Simulation summary

Hf2ReS3Se3, 2D sheet
functional: DFT (PBEsol)
formation energy: -0.96 eV per atom

CrB-type scandium monosilicide (Cmcm)
functional: DFT (PBEsol)
formation energy: -0.91 eV per atom

Sn3ZnO4 (Amm2), sheet, 1 layer
functional: PBE+D3(BJ)
formation energy: -1.17 eV per atom

triclinic Cs4H4O16S3Se (P1)
functional: DFT (PBEsol)
formation energy: -1.57 eV per atom